Computed values

At the rev-vdW-DF2 level, solid Os(C5H5)2 (molecular crystal, space group Pnma, 4 formula units per primitive cell, hypothetical packing copied from the Ru analogue) shows a dens. of 2.744 g/cm³, a smallest of the lattice parameters a, b and c of 6.948 Å, a second-shortest cell length of 8.722 Å, a longest lattice parameter of 12.801 Å and a lowest optical phonon frequency at Γ of 22 cm-1.
At the r2SCAN level, an O atom (bonded to 1 In, 2 Ga and 1 Zn at 1.89 to 2.14 Å) in a-In–Ga–Zn–O with cation ratio In:Ga:Zn = 3:1:2 (defect-free quenched configuration #6) (remark: such values missed their lab check; a learned potential made the glass) shows a ¹⁷O quadrupole coupling C_Q (eQV_zz/h) of -2.09 MHz and a quadrupolar asymmetry of 0.19.